Calculated properties

PBE+D3(BJ) run on Se₅TeZr₃ [P3m1] (remark: doubtful) finished: N(E) within ~0.2 eV of EF = 0.164 states/eV per atom
DFT (r2SCAN) run on ordered Sn₀.₂₅Si₀.₇₅O₂ [Immm] finished: atomic volume = 8.9 Å³/atom
DFT-PBE run on ordered Ga₀.₅Al₀.₅As [P3m1] finished: wavenumber of the lowest-lying optical phonon at the Brillouin zone centre (negative if imaginary) = 51.46 1/cm
DFT-PBEsol run on CuNb₂Ru [P4/mmm] finished: c13 = 189.3 GPa, c33 = 243.2 GPa, c44 = 75.03 GPa, direction-averaged ωp = 4.961 eV, ħω_p,ab = 5.502 eV, Drude plasma frequency for light polarized along c = 3.646 eV
PBE+U run on Eu₂InSi₂ [P4/mbm] finished: E_form = -0.42 eV/atom
CHGNet 0.3.0 (machine-learned potential) run on O₆Pb₂SbSc [P4/mmm] finished: atomic volume = 13.8 Å³/atom
HSE06@PBE run on InB2P3 [R3], +2% biaxial strain in the (11-20) plane, other dimensions held finished: calculated minimum direct band gap = 1.163 eV
PW91 run on MgNiO₂ [R3̄m], +1.2% equibiaxial strain in (0001) finished: net magnetic moment μ = 0.00 μB per atom
PET-OMAD-S (machine-learned potential) run on RbO4Cl [F-43m], +2.4% biaxial strain in the (001) plane, other dimensions held finished: ΔE vs. the undeformed cell = 1.606 meV atom⁻¹, mean in-plane stress (negative in compression) = 0.530 GPa
DFT-PBE run on InGaZnO4 [R3m], +2.4% biaxial strain in the (0001) plane finished: atomic volume = 12.4 Å³/atom
SCAN run on Ag₂NiPt [P3m1] finished: net magnetic moment μ = 0.29 μB per atom
DFT (r2SCAN) run on Ga2Al3BN6 [P3m1] finished: electron effective mass m* = 0.29 m_0
Tersoff (force field) run on ordered Ge₀.₂₅Si₀.₇₅ [Cm], +1.5% axial strain in the [100] direction finished: ΔE vs. the undeformed cell = 2.023 meV atom⁻¹, uniaxial normal stress (compression negative) = 2.112 GPa
DFT-PBE run on WTe2, sheet, +3% uniaxial strain in its plane, at right angles to a shortest lattice vector finished: vacuum work function = 4.27 eV
LDA (VWN) run on NbCu [P-6m2] finished: N(E) within ~0.2 eV of EF = 0.788 states/eV per atom, ⟨vF⟩ = 5.115 10⁵ m/s
DFT-PBE run on Ca₂O₆SnTi [Amm2] finished: calculated minimum direct band gap = 3.253 eV
DFT-PBE run on Be₄PdZn [F4̄3m], in the Be₄CuZn lattice finished: N(E) within ~0.2 eV of EF = 0.165 states/eV per atom
PET-OMat-S (machine-learned potential) run on diamond cubic Si [Fd3̄m] finished: GH = 59.82 GPa, VRH Young's modulus = 145.8 GPa, c11 = 147.1 GPa, c12 = 55.93 GPa, c44 = 71.74 GPa, Poisson's ratio (Hill) = 0.218 [lab value: shear modulus 66.5 GPa, Young's modulus 161 GPa (polycrystal, polysilicon), C11 165.7 GPa (cubic, single crystal), C12 63.93 GPa (diamond, 293 K), C44 79.5 GPa (cubic, single crystal, 298 K, picosecond acoustics), Poisson's ratio 0.27 (diamond, single crystal, 300 K)]
DFT-PBE run on K2Au4CdS4 [Ibam], +0.5% biaxial strain in the (010) plane (remark: doubtful) finished: electron effective mass m* = 0.50 m_0
DFT-PBE run on Ba₂O₆RuZr [Fm3̄m], -2% equibiaxial strain in (001) finished: atomic volume = 13.7 Å³/atom
PET-OMat-S (machine-learned potential) run on TaNbC [P-3m1], +0.75% biaxial strain in the (11-20) plane finished: atomic volume = 14.3 Å³/atom
PBE+rVV10L run on Ge₂Ni₃PdSi₂ [Pm], +1.6% equibiaxial strain in (100) finished: atomic volume = 13.9 Å³/atom
rVV10 run on PbBr2 [R-3m] finished: mass density = 5.691 g/cc, average nearest-neighbor distance ⟨dNN⟩ = 3.083 Å, lattice constant a = 4.472 Å, unit-cell parameter c = 18.55 Å, average nearest-neighbor distance at the 3-coordinate Br site = 3.083 Å [lab value: PbBr2 (orthorhombic, Pnma): density 6.69 g/cm³ (298 K)]
PET-OMat-S (machine-learned potential) run on ordered ZnS₀.₅Te₀.₅ [P3m1] finished: atomic volume = 24.8 Å³/atom
SevenNet-l3i5 (machine-learned potential) run on Al₂Ga₂La [P3̄m1] finished: E_form = -0.38 eV/atom
GW (G0W0@PBE) run on rock-salt PbSe [Fm3̄m] finished: calculated energy gap = 0.44 eV [lab value: band gap 0.28 eV (cubic)]
PET-OMat-S (machine-learned potential) run on CuAu-I ordered In₀.₅Ga₀.₅As [P4̄m2] finished: GH = 28.83 GPa, VRH Young's modulus = 72.93 GPa, c11 = 96.44 GPa, c12 = 20.07 GPa, c13 = 38.33 GPa, c33 = 79.35 GPa
DFT-PBE run on S₄SnZr, atomically thin sheet finished: E_vac − E_CBM = 6.30 eV
DFT (r2SCAN) run on FeNNi [P4/mmm], +1.5% equibiaxial strain in (001) finished: N(E) within ~0.2 eV of EF = 0.609 states/eV per atom, ⟨vF⟩ = 2.968 10⁵ m/s, spin polarisation near the Fermi level = -14.91 %, largest atomic spin magnetic moment = 2.927 Bohr magnetons
MACE-MPA-0 (machine-learned potential) run on P₂Sb [P2₁/m] (remark: doubtful: it includes the strain energy of another functional's geometry) finished: E_form = 0.23 eV/atom
RPBE run on Al₆CoPt [P6̄m2] finished: calculated energy gap = 0.00 eV
RPBE run on hexagonal close-packed Li finished: N(E) within ~0.2 eV of EF = 0.489 states/eV per atom, ⟨vF⟩ = 7.710 10⁵ m/s